Computed values

* hydroxylated m-HfO$_{2}$($\bar{1}$11) with 2.3 terminal OH, 2.3 bridging OH and 2.3 H$_{2}$O per nm², Cl atom (no bond to the surface; accepting 3 H bonds from O) of reacted SiCl4 (split into Cl3Si (on Hf and O) and Cl (with no bond to the surface)), coverage 0.76 per nm²: r²SCAN ΔSCF on r²SCAN+rVV10 geometries (remark: its lab check passed, but had no case like this; other products may be lower) binding energy E$_{b}$ of the chlorine 2p3/2 level with respect to the vacuum level of the surface without adsorbates (calibrated to one measured line) 202.22 eV
* Si(100)-(2×1), with one H on each dimer atom, Cl atom (in Cl4HMo; bonded to Mo; 5.1 Å above the adsorbate-free surface's top heavy atom) of reacted MoOCl4 (split into Cl4Mo (on H) and O (on Si)), coverage 0.85 per nm²: r²SCAN ΔSCF on r²SCAN+rVV10 geometries (remark: its lab check passed, but had no case like this; other products may be lower; less sure, as electrons probably drifted into a level that the hole pulls down) binding energy E$_{b}$ of the chlorine 2p3/2 level with respect to the vacuum level of the surface without adsorbates (calibrated to one measured line) 203.27 eV
* bare GaN(10-10), Cl atom (bonded to Si; Cl-Si 2.09 Å; one of 2 alike) of intact adsorbed Si2Cl6, coverage 1.01 per nm²: r²SCAN ΔSCF on r²SCAN+rVV10 geometries (remark: its lab check passed, but had no case like this; partly dissociated, with a bond stretched by over 18%; at best metastable, as a reacted form is lower) binding energy E$_{b}$ of the chlorine 2p3/2 level with respect to the vacuum level of the surface without adsorbates (calibrated to one measured line) 204.61 eV
* clean β-Ga$_{2}$O$_{3}$(010) surface, Cl atom (bonded to 2 Ga of the surface; one of 2 alike) of reacted Si2Cl6 (split into Cl4Si2 (on O) and 2 × Cl (on Ga)), coverage 0.73 per nm²: HSE06 ΔSCF on r²SCAN+rVV10 geometries (remark: its lab check passed, but had no case like this; the surface is metastable, as it has a lower form; other products may be lower) binding energy E$_{b}$ of the chlorine 2p3/2 level with respect to the vacuum level of the surface without adsorbates (calibrated to one measured line) 205.29 eV